GGA-PBEsol run on Y2Pt4ZnGa3 [P-4m2] finished: calculated band gap = 0.00 eV